| Formula | Symmetry | System | Theory | Remark | ⁴⁷Ti anisotropic hyperfine coupling b (A∥ = a + 2b) [MHz] |
|---|---|---|---|---|---|
| rutile (TiO2) | - | technetium incorporated on the titanium sublattice (Tc_Ti), charge -1, spin 1, about D2h symmetry, nucleus: Ti with 6 O at 1.92 to 1.98 Å, 3.6 Å from the atom with the most spin, mean of 4 alike | r2SCAN on HSE06 geometries | hardly checked against measurements for such a metal; the orbital term is left out, and may be large; in a test radical the isotropic part was over 25% off the all-electron value | 0.10 |
| monoclinic ZrO2 | P21/c, No. 14 | carbon-titanium pair (C_O–Ti_Zr), charge -1, spin 1/2, on the O site with 4 Zr at a mean 2.21 Å, about C1 symmetry, nucleus: Ti with 6 O at 1.91 to 2.42 Å and 1 C at 1.99 Å, part of the defect, 1.99 Å from the atom with the most spin | PBEsol on HSE06 geometries | transition-metal guests' couplings missed their lab check; this charge is never the stable one; the orbital term is left out, and may be large | -0.70 |
| ZrHfO4 | Pc, No. 7 | aluminum-titanium pair (Al_Zr–Ti_Hf), polar orthorhombic phase, Hf and Zr in alternate (001) planes, charge -2, spin 1/2, about C1 symmetry, nucleus: Ti with 6 O at 2.02 to 2.20 Å, part of the defect and with the most spin | HSE06 | transition-metal guests' couplings missed their lab check; the orbital term is left out, and may be large | 17.6 |
| MgO | - | sodium-titanium pair (Na_Mg–Ti_Mg), charge -1, spin 1, about C2v symmetry, nucleus: Ti with 6 O at 2.13 to 2.20 Å, part of the defect and with the most spin | PBEsol on HSE06 geometries | transition-metal guests' couplings missed their lab check; the orbital term is left out, and may be large | -6.96 |